Computed values

We ran r2SCAN+rVV10 on the band of the Si-B stretch of BH3 bonded to Si (mixed with the motion of the slab's own bonds; one mode per cell) at the reacting site after the step B2H6(g) → BH3* + BH3(g) (at an adatom and the nearest rest atom (bare Si and bare Si)) on clean Si(111)-2×2 with adatoms (1.5 nm² cell) (remark: not checked against measurements; this method's intensities are noisy on Si and Ge, and weak ones by twofold or more; the product may have lower forms) and found that its IR band intensity per simulation cell (electric field along the surface normal) is 2.0 km/mol.
We ran rev-vdW-DF2 on the band of the bend of OH bonded to Si (mixed with the Si-O stretch of OH bonded to Si; motion of the slab's own bonds; the 2nd highest in wavenumber of 4 such; one mode per cell) at the reacting site before the step O-H* + SiMe2(NMe2)2 → O-SiMe(NMe2)2* + CH4 on a-SiO₂ terminated by OH at an areal density of 4.1 nm⁻² (lateral cell size 1.5 nm²) (remark: not checked against measurements; one small patch, and a learned potential made the glass) and found that its IR band intensity per simulation cell (electric field along the surface normal) is 0.0 km/mol.